Calculated properties

initially bare Mo(110), then modified (added Cl: 4.8 per nm²), recoil ejection of Cl from the surface, kick along the outward normal to the Cl atom, which has 3 Cl-Mo bonds to the surface and lies 0.01 Å below the highest atom, 0.84 nm² cell at 0 K; r2SCAN molecular dynamics (remark: this method missed its lab check on differences between elements' cohesive energies; the fragment may still share charge with the slab where its flight was stopped); recoil energy threshold 4.60 eV; threshold recoil energy as a multiple of the removal energy without relaxation 1.03
initially bare α-Al2O3(0001), then modified (added HF: 0.7 per nm²), recoil ejection of F from the surface, primary knock-on atom F in the topmost position, 1 F–Al bond to the slab, directed along the normal toward vacuum, 1.37 nm² cell, 0 K; r2SCAN molecular dynamics (remark: not checked against measurements; the fragment may still share charge with the slab where its flight was stopped); recoil energy threshold 8.06 eV; threshold recoil energy as a multiple of the removal energy without relaxation 1.10
rearranged form of fluorinated β-Ga2O3(010), with terminal F and bridging F, recoil ejection of F from the surface, F bonded to 2 Ga atoms of the slab and 0.31 Å lower than the highest atom, initial velocity along the outward normal, 1.37 nm² supercell, T = 0 K; r2SCAN molecular dynamics (remark: not checked against measurements); recoil energy threshold 6.60 eV; threshold recoil energy as a multiple of the removal energy without relaxation 1.04
initially bare TiN(100), then modified (added O: 8.4 per nm²), recoil ejection of N from the surface, kick along the outward normal to the N atom, which has 3 N-Ti bonds to the surface and lies 2.26 Å below the highest atom, 0.71 nm² cell at 0 K; r2SCAN molecular dynamics (remark: not checked against measurements); recoil energy threshold 9.86 eV; threshold recoil energy as a multiple of the removal energy without relaxation 1.33
clean Ru(10-10) surface, recoil ejection of Ru from the surface, momentum imparted at polar angle 25° from the outward normal, azimuth random among open directions, to the outermost Ru (8 Ru–Ru bonds to the surface), cell area 0.92 nm², T = 0 K; r2SCAN molecular dynamics (remark: this method missed its lab check on differences between elements' cohesive energies; r2SCAN probably overstates the slab's magnetism; a weaker kick sends it skimming sideways, and might free it in the end); recoil energy threshold 10.8 eV; threshold recoil energy as a multiple of the removal energy without relaxation 1.40
amorphous HfO2 with 6.7 OH per nm², then modified (OH replaced by Cl: 3.3 per nm²), recoil ejection of Hf from the surface, kick along the outward normal to the Hf atom, which has 5 Hf-O and 2 Hf-Cl bonds to the surface and lies 3.39 Å below the highest atom, 1.19 nm² cell at 0 K; r2SCAN molecular dynamics (remark: not checked against measurements; may be off, as the trajectory didn't conserve energy well; may be lower, as a weaker kick's trajectory was cut short; it passes close to another atom; a learned potential made the glass); threshold kick energy for the Hf to escape as HfCl2(OH)2 15.2 eV
Ge(100)-(2×1), with one OH and one H on each dimer, and every OH on the same side of the row, recoil ejection of GeH from the surface, kick along the outward normal to the group GeH as a whole, which has 3 Ge-Ge bonds to the surface and whose Ge lies 2.12 Å below the highest atom, 1.28 nm² cell at 0 K; r2SCAN molecular dynamics (remark: this method missed its lab check on differences between elements' cohesive energies; a weaker kick sends it skimming sideways, and might free it in the end); recoil energy threshold 8.01 eV; threshold recoil energy as a multiple of the removal energy without relaxation 1.42
a-SiO2 surface at a free OH coverage of 1.4 per nm², recoil ejection of Si(OH) from the surface, Si(OH) launched as a whole along the outward normal, its Si having 3 bonds to surface O and lying 1.05 Å below the outermost atom, 1.45 nm² surface cell, T = 0 K; r2SCAN molecular dynamics (remark: not checked against measurements; a learned potential made the glass; the threshold for a recoil of one of its atoms alone could be quite different); threshold kick energy for the Si to escape as SiO2(OH) 19.4 eV